DFT results

TcZnSn4 (I4/mcm, No. 140) by r2SCAN => volume 21.3 Å³ per atom